DFT results

* intermediate in the aqueous oxidation of the Ge-Si bond of Ge(SiH3)3-SiH3 (a cluster model of SiGe) by H2O2 with F⁻, 3 further explicit waters, etchant at 1 mol/L, its parts already together, multistep oxidation; at this point: with the bond whole: ωB97M-V/SMD//B3LYP-D4 Wiberg bond index of the Ge–Si bond to the leaving group 0.66, IAO net charge q(Ge) of the central atom -0.40 e, partial charge on the leaving silicon from intrinsic atomic orbital analysis 0.78 e